Computed values

crystal  space group  system  theory  ΔE_sub [eV]
orthorhombic ordered Zr0.5Ti0.5Si  Pmn21  point defect Ga_Si (next to 2 Si, 3 Ti and 4 Zr), site fraction 1/16  DFT-r2SCAN  0.46